First-principles data

MoAl2 in I4/mmm (keeping the CoAl2 lattice) was studied in HSE06 (remark: doubtful: differences from other cells or methods may come from unequal k-meshes, smearings or other settings), where its stiffness matrix element C11 equals 197.0 GPa, its stiffness matrix element C12 equals 473.4 GPa, its stiffness matrix element C13 equals 269.2 GPa, its stiffness matrix element C33 equals 430.7 GPa and its stiffness matrix element C44 equals 132.7 GPa.
CsBrF2 in R-3m was studied in r2SCAN, where its stiffness matrix element C11 equals 20.84 GPa, its stiffness matrix element C12 equals 13.38 GPa, its stiffness matrix element C13 equals 11.08 GPa, its stiffness matrix element C33 equals 11.98 GPa and its stiffness matrix element C44 equals -0.46 GPa.
Within PBEsol, MnPt2Ga in Fm-3m (remark: doubtful: the cell is unstable against strain in DFT) is found to have a stiffness matrix element C11 of 152.4 GPa, a stiffness matrix element C12 of 223.2 GPa and a stiffness matrix element C44 of 80.26 GPa.
KLaCl4 in P4/mmm (keeping the KLaBr4 lattice) was studied in BEEF-vdW, where its stiffness matrix element C11 equals 30.75 GPa, its stiffness matrix element C12 equals 14.95 GPa, its stiffness matrix element C13 equals 0.78 GPa, its stiffness matrix element C33 equals 21.30 GPa and its stiffness matrix element C44 equals -15.85 GPa.
CuZn7 in Fm-3m was studied in SevenNet-0 (machine-learned potential), where its stiffness matrix element C11 equals 97.74 GPa, its stiffness matrix element C12 equals 72.09 GPa and its stiffness matrix element C44 equals -0.21 GPa.
Within PBEsol, PtTi in P213 is found to have a stiffness matrix element C11 of 202.5 GPa, a stiffness matrix element C12 of 190.3 GPa and a stiffness matrix element C44 of -1.85 GPa.
Fe3CoPdIr in P3m1 was studied in PBEsol, where its stiffness matrix element C11 equals 281.7 GPa, its stiffness matrix element C12 equals 161.5 GPa, its stiffness matrix element C13 equals 132.1 GPa, its stiffness matrix element C33 equals 376.8 GPa, its stiffness matrix element C44 equals 45.98 GPa and its Hill-averaged Poisson ratio equals 0.419.
Zr5FeZn4 in P4/mmm was studied in SevenNet-l3i5 (machine-learned potential) (remark: doubtful: it relaxed to a cell whose proportions differ from the given one's by over 8%), where its stiffness matrix element C11 equals 146.8 GPa, its stiffness matrix element C12 equals 107.7 GPa, its stiffness matrix element C13 equals 110.8 GPa, its stiffness matrix element C33 equals 133.6 GPa and its stiffness matrix element C44 equals -82.55 GPa.
Within PBEsol, Sc3O4Br in P4/mmm (keeping the Lu3O4Br lattice) is found to have a stiffness matrix element C11 of 171.4 GPa, a stiffness matrix element C12 of 58.37 GPa, a stiffness matrix element C13 of -1.74 GPa, a stiffness matrix element C33 of 65.94 GPa and a stiffness matrix element C44 of -26.42 GPa.
Within r2SCAN, TaCo5Zn4 in P4/mmm (remark: doubtful: the cell is unstable against strain in DFT) is found to have a stiffness matrix element C11 of 13.11 GPa, a stiffness matrix element C12 of 170.6 GPa, a stiffness matrix element C13 of 124.0 GPa, a stiffness matrix element C33 of 192.5 GPa and a stiffness matrix element C44 of 89.71 GPa.
Within PBEsol, Ni3Ga in Fm-3m (remark: doubtful: the cell is unstable against strain in DFT) is found to have a stiffness matrix element C11 of 178.5 GPa, a stiffness matrix element C12 of 222.3 GPa and a stiffness matrix element C44 of 144.9 GPa.
Ag4AuSnSb2 in P-4m2 was studied in PET-MAD-S 1.6 (machine-learned potential), where its stiffness matrix element C11 equals 101.0 GPa, its stiffness matrix element C12 equals 69.41 GPa, its stiffness matrix element C13 equals 68.91 GPa, its stiffness matrix element C33 equals 109.5 GPa and its stiffness matrix element C44 equals -3.14 GPa.
Within PBEsol, Cs2TeBr6 in Fm-3m (keeping the Cs2TeI6 lattice) is found to have a stiffness matrix element C11 of 5.01 GPa, a stiffness matrix element C12 of -0.07 GPa, a stiffness matrix element C44 of -0.26 GPa, an arithmetic mean of the Voigt and Reuss shear moduli of 1.87 GPa and a Young's modulus (Voigt–Reuss–Hill average) of 4.42 GPa.
Within BEEF-vdW, Ca2CdSeO6 in Fm-3m (remark: doubtful: the cell is unstable against strain in DFT) is found to have a stiffness matrix element C11 of 230.9 GPa, a stiffness matrix element C12 of 68.87 GPa and a stiffness matrix element C44 of -65.11 GPa.
PbSe in R3m was studied in r2SCAN, where its stiffness matrix element C11 equals 48.57 GPa, its stiffness matrix element C12 equals 52.08 GPa, its stiffness matrix element C13 equals 6.15 GPa, its stiffness matrix element C33 equals 42.11 GPa and its stiffness matrix element C44 equals 10.02 GPa.
Al3PtAu2 in P4/mmm was studied in MACE-MPA-0 (machine-learned potential) (remark: doubtful: it relaxed to a cell whose proportions differ from the given one's by over 8%), where its stiffness matrix element C11 equals 103.9 GPa, its stiffness matrix element C12 equals 138.1 GPa, its stiffness matrix element C13 equals 123.7 GPa, its stiffness matrix element C33 equals 154.9 GPa and its stiffness matrix element C44 equals 23.40 GPa.
Within PET-OMAD-S (machine-learned potential), Ga2AlP2As in I4/mmm is found to have a stiffness matrix element C11 of 127.7 GPa, a stiffness matrix element C12 of 95.95 GPa, a stiffness matrix element C13 of 39.74 GPa, a stiffness matrix element C33 of 191.5 GPa and a stiffness matrix element C44 of -27.47 GPa.
CuAlSiO4 in I-4 was studied in SevenNet-0+D3(BJ) (machine-learned potential), where its stiffness matrix element C11 equals 100.7 GPa, its stiffness matrix element C12 equals 90.54 GPa, its stiffness matrix element C13 equals 81.24 GPa, its stiffness matrix element C33 equals 128.8 GPa and its stiffness matrix element C44 equals 41.23 GPa.
Within SevenNet-l3i5 (machine-learned potential), MgIn7 in Fm-3m is found to have a stiffness matrix element C11 of 29.50 GPa, a stiffness matrix element C12 of 29.51 GPa and a stiffness matrix element C44 of -1.14 GPa.
Ti2MoGe2 in P4/mbm was studied in HSEsol (remark: doubtful), where its stiffness matrix element C11 equals 47.83 GPa and its stiffness matrix element C12 equals 468.8 GPa.
Sn3NbN in Pm-3m was studied in PET-OMat-S (machine-learned potential), where its stiffness matrix element C11 equals 83.83 GPa, its stiffness matrix element C12 equals 84.16 GPa and its stiffness matrix element C44 equals 11.04 GPa.
Within AM05, B2 TiAl in Pm-3m (remark: doubtful: the cell is unstable against strain in DFT) is found to have a stiffness matrix element C11 of 89.17 GPa, a stiffness matrix element C12 of 134.7 GPa and a stiffness matrix element C44 of 79.10 GPa.
Within PBEsol, Pt4Co4Ge in I4/mmm is found to have a stiffness matrix element C11 of 335.4 GPa, a stiffness matrix element C12 of 146.0 GPa, a stiffness matrix element C13 of 194.9 GPa, a stiffness matrix element C33 of 329.1 GPa, a stiffness matrix element C44 of 136.2 GPa and a Hill-averaged Poisson ratio of 0.321.
PbCdSeTe in P3m1 was studied in PET-OMAD-S (machine-learned potential), where its stiffness matrix element C11 equals 43.69 GPa, its stiffness matrix element C12 equals 23.13 GPa, its stiffness matrix element C13 equals 20.53 GPa, its stiffness matrix element C33 equals 48.94 GPa and its stiffness matrix element C44 equals -20.12 GPa.